DFT results

When HfInIrPd (No. 216) is calculated with LDA, the cell volume per atom is 16.6 A^3/atom.

We ran MACE-MPA-0 (machine-learned potential) on Zr2TaSn (Cmcm) (remark: without LO-TO splitting) and found that its maximum zone-center phonon frequency (no LO-TO splitting) is 198 cm-1.

When BaSeSrTe (No. 160) is calculated with HSE06, the theoretical Eg^dir is 3.005 eV.

Experimentally, WO2 (P21/c) at ambient pressure has a density of 10.8 g/cm³. We ran r2SCAN on WO2 (Fm-3m) (at 10 GPa) and found that its unit-cell edge length a is 4.871 Å, its density is 12.40 g cm⁻³, its average nearest-neighbor distance is 2.109 Å, its shortest bond length from O to its first coordination sphere is 2.109 Å, its d_max from O to its first coordination shell is 2.109 Å and its volume strain εV is -2.844 %.

We ran r2SCAN on HgIn4P4Se (R3m) and found that its conduction-band effective mass is 0.06 mₑ.

We ran r2SCAN on RbMg3ZnPAs2 (Pmm2) (on the lattice of CsMg3ZnPAs2) and found that its lowest optical phonon frequency at Γ (imaginary shown as negative) is -28.26 cm-1, its mean high-frequency relative permittivity is 6.810 and its zero-frequency electronic refractive index (directional average) is 2.610.

We ran HSE06 on TaW4 (No. 166) and found that its enthalpy of formation is -0.08 eV per atom.

When Cu2LuMg (No. 225) is calculated with SevenNet-l3i5 (machine-learned potential), the cell volume per atom is 17.2 A^3/atom.

We ran rVV10 on MoS8SnTiV (No. 10) and found that its enthalpy of formation is -0.83 eV per atom.

When ordered WSi1.75Ge0.25 (No. 44) is calculated with HSE06, the cell volume per atom is 13.6 A^3/atom.

When AlGa2P2Sb (No. 119) is calculated with PBEsol+D3(BJ), the conduction-band effective mass is 0.13 mₑ.

We ran rVV10 on PtS3Se3Sn2 (No. 156) (-2.4% uniaxial strain along [0001]) (remark: without LO-TO splitting) and found that its maximum zone-center phonon frequency (no LO-TO splitting) is 299 cm-1.